{"compound": "bare W2N(001) isostructural with tetragonal β-Mo2N", "system": "reaction Ru(EtCp)2 → C14H17Ru* + H* (by C-H scission, on the surface's metal atoms; Ru(EtCp)2 = bis(ethylcyclopentadienyl)ruthenium) at a full inhibitor layer of (dimethylamino)trimethylsilane (bound by SiMe3(NMe2) → SiC5H14N* + ½ H2; 2.0 per nm²), A = 1.46 nm², P = 10 Pa", "method": "transition-state theory on r2SCAN+rVV10", "remark": "not checked against measurements; its electronic state is in doubt; the slab has a lower form; the top may be a constrained point on the way into the layer; with estimated vibrations", "Arrhenius activation energy of the reaction from the adsorbed state (250 °C) [eV]": 1.18, "log10 of the prefactor of the reaction from the adsorbed state in s⁻¹ (250 °C)": 11.8, "log10 of the rate constant of the reaction from the adsorbed state in s⁻¹ (250 °C)": 0.4, "log10 of the reverse rate constant in s⁻¹ (250 °C)": 7.9, "log10 of the reaction probability per collision (250 °C)": -8.7}